Task: estimate the r2SCAN result for Ti substituting for Ni at the coincidence interface of Si-terminated NiSi2(111) with O-terminated α-quartz SiO2(0001) (solute on the most compressed Ni site, one per 0.88 nm², 7:4 cell match, 19.1° rotation, SiO2 strain 2.4% and 2.4%) (remark: not checked against measurements; an idealized interface, with no sites tried inside the SiO2; the partner has distorted; the two sides sheared, so it depends on the coverage).
Answer: segregation energy from its most stable form, off the lattice sites beside an empty Ni site, in bulk NiSi2 (negative if bound) -0.07 eV